DFT results

DFT-PBE predicts that Li4NbO4 (space group I4/m) (+3% isotropic strain within the (001) plane) has an electronic DOS in a window of about ±0.2 eV centered on the Fermi energy of 0.029 states/eV per atom. revPBE predicts that Cr3Si (space group Fm-3m) (+1% biaxial strain in the (110) plane) (remark: doubtful) has an electronic DOS in a window of about ±0.2 eV centered on the Fermi energy of 0.621 states/eV per atom, an average Fermi velocity of 2.674 10⁵ m/s, a spin polarization near the Fermi level of -45.13 % and a maximum spin magnetic moment on a single atom of 1.365 μB. SCAN gives Co2Au (space group P6_3/mmc) (under 6 GPa pressure) an electronic DOS in a window of about ±0.2 eV centered on the Fermi energy of 0.861 states/eV per atom, a spin polarization near the Fermi level of -69.57 % and a maximum spin magnetic moment on a single atom of 1.976 μB. LAK gives VWO5 (space group Amm2) an electronic DOS in a window of about ±0.2 eV centered on the Fermi energy of 0.175 states/eV per atom, a spin polarization near the Fermi level of 83.73 % and a maximum spin magnetic moment on a single atom of 0.946 μB.